Simulation summary

At the DFT (r2SCAN) level, ZnHgSe$_2$ (Cm, no. 8) shows a volume of 26 Å³ per atom.

At the hybrid DFT (HSE06) level, the (110) surface plane of MgZr$_4$Zn (P4/mmm, no. 123) (4.4 Å thick layer) shows a density of states within about 0.2 eV of the Fermi level of 1.057 states/eV per atom.

At the DFT (r2SCAN) level, SrPbPt$_2$F$_{12}$ (R-3m, no. 166) shows a volume of 13 Å³ per atom.

At the DFT-PBEsol level, Al$_4$PAsSb$_2$ (P3m1, no. 156) shows a volume of 25 Å³ per atom.

At the DFT-PBEsol level, ScFeCo$_2$Sb$_2$ (Pmn2$_1$, no. 31) shows a volume of 17 Å³ per atom.

According to PET-OMat-S (machine-learned potential), a V$_{\mathrm{Se}}^{0}$ center (6-fold site) in CaY$_6$Se$_8$ (Fm-3m, no. 225) (supercell size: 60 atoms, reference: pure elements) has a formation energy of 4.2 eV.

At the DFT (r2SCAN) level, the (110) surface plane of RhCoNiAl$_3$ (P4mm, no. 99) (4.1 Å thick layer) (remark: doubtful) shows a work function of 4.8 eV.

At the DFT (r2SCAN) level, Na2ThF6 (11-20) (P-31m, No. 162) (5.6 Å slab) shows an electron affinity of 1.6 eV.

At the hybrid DFT (HSE06) level, a Ge$_{\mathrm{Si}}$ center in pentacopper silicide (Cm, no. 8) (substitution level 1/6) shows a substitution energy of 0.2 eV.

At the SOGGA level, Nb$_4$Pt (C2/m, no. 12) (remark: doubtful: it includes the strain energy of another functional's geometry) shows a formation energy of -0.2 eV per atom.

According to HISS, the (001) surface of Nb6Mo5Ru (Immm) (13.5 Å film) has a density of states within about 0.2 eV of the Fermi level of 0.578 states/eV per atom.

At the hybrid DFT (HSE06) level, OsGe (P2$_1$3, no. 198) (remark: doubtful) shows a mean electron effective mass of 2.15 electron masses.

According to r2SCAN+D4, a V$_{\mathrm{In}}^{0}$ center in InGa$_2$P$_3$ (P-4m2, no. 115) (24-atom supercell) (remark: doubtful: the moment doesn't fit the electron count, so bands are partly filled on this k-mesh) has a net spin moment of the cell of 1.274 μB and a largest spin moment on one atom of 0.192 μB.

At the DFT (r2SCAN) level, a Re$_{\mathrm{Ag}}$ center in face-centered cubic elemental silver (substitution level 1/27) (remark: doubtful) shows a density of states within about 0.4 eV of the Fermi level of 0.320 states/eV per atom, a net spin moment of the cell of 2.469 μB and a largest spin moment on one atom of 2.175 μB.

According to vdW-DF-cx, FrK2NbO4 (I-42m) has a volume of 22 Å³ per atom.

At the r2SCAN+SOC level, the (110) surface plane of BaCaZn (P4/nmm, no. 129) (10.9 Å thick layer) (remark: doubtful: it includes the strain energy of another functional's geometry) shows a surface energy of 0.5 J/m².

At the hybrid DFT (HSE06) level, Nb substituting for V in ScAgV2O7 (C2) (1 in 6) shows a lattice constant a of 7.351 Å, a lattice constant b of 8.645 Å, a lattice constant c of 4.988 Å, a mean distance from the doped site to its 4 nearest neighbours of 1.839 Å and a change in volume per atom of 1.616 %.

At the MS0 level, the (11-20) surface plane of SrCrF$_6$ (R-3m, no. 166) (7.1 Å thick layer) shows a net magnetic moment of 0.2 μB per atom.

According to DFT (r2SCAN), a Bi$_{\mathrm{W}}$ center in VWCr$_2$ (P4/mmm, no. 123) (substitution level 1/8) has a substitution energy of 2.9 eV.

At the r2SCAN+rVV10 level, a V$_{\mathrm{C}}^{0}$ center in Ni$_6$In$_2$C (Fm-3m, no. 225) (supercell size: 36 atoms, reference: pure elements) shows a formation energy of 0.5 eV.

At the DFT-PBEsol level, Ta$_5$Nb$_3$W$_8$ (Cmm2, no. 35) shows a bulk modulus of 259 GPa.

At the r2SCAN+rVV10 level, a V$_{\mathrm{Mg}}^{0}$ center in MgScNO (P4/mmm, no. 123) (supercell size: 32 atoms, reference: pure elements) (remark: doubtful: it includes the strain energy of another functional's geometry) shows a formation energy of 6.2 eV.

At the DFT-PBEsol level, the (010) surface plane of FeIr$_5$ (Cm, no. 8) (8.1 Å thick layer) shows a density of states within about 0.2 eV of the Fermi level of 1.272 states/eV per atom, a spin polarisation near the Fermi level of -1.88 % and a largest spin moment on one atom of 2.839 μB.

At the hybrid DFT (HSE06) level, ZrTa$_2$C$_3$ (C2/c, no. 15) (remark: doubtful: it includes the strain energy of another functional's geometry) shows a formation energy of -0.9 eV per atom.

At the DFT-PBEsol level, Au2Ag (I4/mmm) shows a density of states within about 0.2 eV of the Fermi level of 0.308 states/eV per atom and a mean Fermi velocity of 10.87 10⁵ m/s.

At the SOGGA11 level, Na$_6$P$_2$SbSe$_7$ (R3m, no. 160) (two widely spaced dopants) shows a net spin moment of the cell of 0.000 μB and a largest spin moment on one atom of 0.000 μB.

At the hybrid DFT (HSE06) level, KMg$_4$Bi$_3$ (R-3m, no. 166) shows a computed band gap of 0.5 eV.

At the DFT-PBEsol level, ZrAuIn (F-43m) (remark: doubtful: two programs disagree under PBEsol) shows a refractive index at 193 nm of 1.193.

According to PET-OMAD-S (machine-learned potential), Na$_2$CdSiS$_4$ (I-42m, no. 121) has a shear modulus (Hill average) of 15.44 GPa, a Young's modulus (Hill average) of 39.92 GPa, an elastic constant C11 of 46.95 GPa, an elastic constant C12 of 21.53 GPa, an elastic constant C13 of 13.19 GPa and an elastic constant C33 of 113.3 GPa.

At the HISS level, a V$_{\mathrm{Zr}}^{0}$ center (15-fold site) in Zr$_2$PdGe$_2$ (C2/m, no. 12) (30-atom supercell) shows a density of states within about 0.4 eV of the Fermi level of 0.364 states/eV per atom.

According to HISS, PtNi$_3$Al$_6$ (P3m1, no. 156) has a density of states within about 0.2 eV of the Fermi level of 0.177 states/eV per atom.

At the DFT-PBEsol level, Cd substituting for Al (8-fold site) in ScCu4ZnAl2 (P4/mmm) (1 in 8) shows a density of states within about 0.4 eV of the Fermi level of 0.377 states/eV per atom.